Y2ZnSn [P21/m], (010) surface, 8.4 Å film / r²SCAN+rVV10 / density of states within about 0.2 eV of the Fermi level 0.864 states/eV per atom
CaCoSb2 (101) surface [P4/nmm, tetragonal], 7.8 Å film / DFT (PBEsol) / density of states within about 0.2 eV of the Fermi level 0.470 states/eV per atom / largest spin moment on one atom 0.000 μB